Simulation summary

crystal, symmetry, system, theory, net p spin on the atom (in its PAW sphere) [electrons]
alpha-Al2O3, R-3c, "pair made of a vacancy on the O sublattice and La substituting for Al, charge -1, spin 1/2, about C1 symmetry, nucleus: O with 4 Al at 1.85 to 1.97 Å, 3.62 Å from the atom with the most spin", HSE06, 0.016